Computed values

When Pd₂PtCu₂Au₂ intermetallic (space group C2/m, no. 12) is calculated with r2SCAN, the interband ε2 at 3 eV is 11 and the interband ε2 at 5 eV is 5.3. We ran r2SCAN on Rh₅Ga₄Sn intermetallic (space group P4/mmm, no. 123) and found that its interband ε2 at 0.5 eV is 60, its interband ε2 at 0.75 eV is 38, its interband ε2 at 1 eV is 27, its interband ε2 at 1.25 eV is 25, its interband ε2 at 1.5 eV is 19 and its interband ε2 at 2 eV is 15. We ran r2SCAN on Sc₂Ni₂Al intermetallic (space group Immm, no. 71) and found that its interband ε2 at 0.5 eV is 69, its interband ε2 at 0.75 eV is 35, its interband ε2 at 1 eV is 23, its interband ε2 at 1.25 eV is 22, its interband ε2 at 1.5 eV is 21 and its interband ε2 at 2 eV is 17. When cerium hafnium nitride (CeHf₃N₄) (space group R-3m, no. 166) is calculated with r2SCAN, the interband ε2 at 3 eV is 2.4 and the interband ε2 at 5 eV is 4.2. We ran r2SCAN on CaAu₃Ga₂ intermetallic (space group P6₃/mmc, no. 194) and found that its interband ε2 at 0.5 eV is 82, its interband ε2 at 0.75 eV is 39, its interband ε2 at 1 eV is 26, its interband ε2 at 1.25 eV is 27, its interband ε2 at 1.5 eV is 27 and its interband ε2 at 2 eV is 21. When MgMnGa2 (space group P4/mmm) is calculated with r2SCAN, the interband ε2 at 0.5 eV is 60, the interband ε2 at 0.75 eV is 46, the interband ε2 at 1 eV is 51, the interband ε2 at 1.25 eV is 34, the interband ε2 at 1.5 eV is 35 and the interband ε2 at 2 eV is 28. We ran r2SCAN on Zr3Co2IrGa3 (space group P-62m) and found that its interband ε2 at 0.5 eV is 58, its interband ε2 at 0.75 eV is 19, its interband ε2 at 1 eV is 16, its interband ε2 at 1.25 eV is 16, its interband ε2 at 1.5 eV is 17 and its interband ε2 at 2 eV is 27. When V6IrAl (space group Pm-3) is calculated with r2SCAN, the interband ε2 at 0.5 eV is 110, the interband ε2 at 0.75 eV is 63, the interband ε2 at 1 eV is 59, the interband ε2 at 1.25 eV is 58, the interband ε2 at 1.5 eV is 49 and the interband ε2 at 2 eV is 30. When La₃Pt₂Sn₇ intermetallic (space group Cmmm, no. 65) is calculated with r2SCAN, the interband ε2 at 0.5 eV is 45, the interband ε2 at 0.75 eV is 40, the interband ε2 at 1 eV is 35, the interband ε2 at 1.25 eV is 37, the interband ε2 at 1.5 eV is 32 and the interband ε2 at 2 eV is 22. When SrRh2IrGa4 (space group R-3m) is calculated with r2SCAN, the interband ε2 at 0.5 eV is 26, the interband ε2 at 0.75 eV is 36, the interband ε2 at 1 eV is 25, the interband ε2 at 1.25 eV is 19, the interband ε2 at 1.5 eV is 15 and the interband ε2 at 2 eV is 18. We ran r2SCAN on ScCuSi (space group P21/m) and found that its interband ε2 at 0.5 eV is 36, its interband ε2 at 0.75 eV is 26, its interband ε2 at 1 eV is 23, its interband ε2 at 1.25 eV is 23, its interband ε2 at 1.5 eV is 25 and its interband ε2 at 2 eV is 22. When scandium zirconium nitride (ScZrN) (space group P3m1, no. 156) is calculated with r2SCAN, the interband ε2 at 3 eV is 8.4 and the interband ε2 at 5 eV is 8.0. When Ti₂PdPt intermetallic (space group P4/mmm, no. 123) is calculated with r2SCAN, the interband ε2 at 3 eV is 13 and the interband ε2 at 5 eV is 12. We ran r2SCAN on Mg₂In intermetallic (space group Immm, no. 71) and found that its interband ε2 at 0.5 eV is 55, its interband ε2 at 0.75 eV is 40, its interband ε2 at 1 eV is 60, its interband ε2 at 1.25 eV is 33, its interband ε2 at 1.5 eV is 38 and its interband ε2 at 2 eV is 24. When Ba2InBi4 (space group I4/mmm) is calculated with r2SCAN+rVV10, the interband ε2 at 0.5 eV is 52, the interband ε2 at 0.75 eV is 32, the interband ε2 at 1 eV is 27, the interband ε2 at 1.25 eV is 20, the interband ε2 at 1.5 eV is 16 and the interband ε2 at 2 eV is 11. We ran r2SCAN+rVV10 on rubidium manganese telluride (RbMnTe₂) (space group I-4m2, no. 119) and found that its interband ε2 at 3 eV is 2.8 and its interband ε2 at 5 eV is 6.2. When CaMg5Sn6 (space group Immm) is calculated with r2SCAN, the interband ε2 at 0.5 eV is 87, the interband ε2 at 0.75 eV is 35, the interband ε2 at 1 eV is 22, the interband ε2 at 1.25 eV is 12, the interband ε2 at 1.5 eV is 9.0 and the interband ε2 at 2 eV is 15. When LaPd₂Zn₉ intermetallic (space group I4₁/amd, no. 141) is calculated with r2SCAN, the interband ε2 at 3 eV is 11 and the interband ε2 at 5 eV is 5.9. When Ti₅Si₂Sb (space group I4/mcm, no. 140) is calculated with r2SCAN, the interband ε2 at 3 eV is 12 and the interband ε2 at 5 eV is 9.6. We ran r2SCAN+rVV10 on niobium platinum telluride (NbPtTe₅) (space group Cmcm, no. 63) and found that its interband ε2 at 3 eV is 13 and its interband ε2 at 5 eV is 7.4. When Ba2AgSn3 (space group Fmmm) is calculated with r2SCAN, the interband ε2 at 0.5 eV is 21, the interband ε2 at 0.75 eV is 18, the interband ε2 at 1 eV is 18, the interband ε2 at 1.25 eV is 13, the interband ε2 at 1.5 eV is 19 and the interband ε2 at 2 eV is 19. When Lu3NiGa5 (space group P-62m) is calculated with r2SCAN, the interband ε2 at 3 eV is 20 and the interband ε2 at 5 eV is 8.5. We ran r2SCAN on MnCuZnGa intermetallic (space group F-43m, no. 216) and found that its interband ε2 at 3 eV is 11 and its interband ε2 at 5 eV is 9.5. When SrAu₂InGa intermetallic (space group I-4m2, no. 119) is calculated with r2SCAN, the interband ε2 at 3 eV is 5.5 and the interband ε2 at 5 eV is 5.3. We ran r2SCAN on WIrPt (space group Imm2) and found that its interband ε2 at 3 eV is 34 and its interband ε2 at 5 eV is 11. We ran r2SCAN on palladium tin selenide (Pd₃Sn₂Se₂) (space group R-3m, no. 166) and found that its interband ε2 at 0.5 eV is 51, its interband ε2 at 0.75 eV is 32, its interband ε2 at 1 eV is 24, its interband ε2 at 1.25 eV is 24, its interband ε2 at 1.5 eV is 21 and its interband ε2 at 2 eV is 22. We ran r2SCAN on titanium palladium germanide (Ti₂Pd₈Ge) (space group Immm, no. 71) and found that its interband ε2 at 0.5 eV is 41, its interband ε2 at 0.75 eV is 34, its interband ε2 at 1 eV is 37, its interband ε2 at 1.25 eV is 31, its interband ε2 at 1.5 eV is 37 and its interband ε2 at 2 eV is 31. When Ti4Co3Zn (space group Pmmm) is calculated with r2SCAN, the interband ε2 at 3 eV is 24 and the interband ε2 at 5 eV is 7.7. We ran r2SCAN on CaPd₅Bi₂ intermetallic (space group I4/mmm, no. 139) and found that its interband ε2 at 3 eV is 10 and its interband ε2 at 5 eV is 6.8. We ran r2SCAN on lanthanum gallium germanide (LaGa₂Ge₂) (space group I4/mmm, no. 139) and found that its interband ε2 at 3 eV is 19 and its interband ε2 at 5 eV is 6.6. When Zr₂NbRu₃ intermetallic (space group Cmmm, no. 65) is calculated with r2SCAN, the interband ε2 at 3 eV is 25 and the interband ε2 at 5 eV is 15. When TiZn intermetallic (space group P4/mmm, no. 123) is calculated with r2SCAN, the interband ε2 at 0.5 eV is 19, the interband ε2 at 0.75 eV is 19, the interband ε2 at 1 eV is 24, the interband ε2 at 1.25 eV is 24, the interband ε2 at 1.5 eV is 23 and the interband ε2 at 2 eV is 18.